Compound  Case  Method  Remark  Distance from the attacked In to the leaving O [Å]  Distance from the attacked In to the molecule's N [Å]  Distance from the molecule's N to the transferred H [Å]  Distance from the leaving O to the transferred H [Å]
amorphous phase of InGaZnO4  reaction In-O + NH3 → In-NH2 + H-O of one molecule with one In-O bond, at one 2.12 Å bond picked for a low transition state, with the attacked In bonded to 6 O, and the leaving O to 1 Zn and 2 In at angles of 116° and 138° to the bond, with the molecule beside it, before it reacts  r2SCAN+rVV10  a learned potential made the glass; other bonds change too  2.20  2.98  1.02  2.39